Calculated properties

Crystal, Symmetry, Method, Remark, Formation energy per atom [eV atom⁻¹]
Nb3Ga2, "P4/mbm, No. 127", PET-OMat-S (machine-learned potential), -, -0.36
YGa3Al4N8, Cm, MACE-MPA-0 (machine-learned potential), -, -1.03
Ba3RuMn2O9, R3m, DFT (PBE), doubtful: it includes the strain energy of another functional's geometry, -2.11
BaGeCO, "P3m1, No. 156", r2SCAN+rVV10, -, 0.19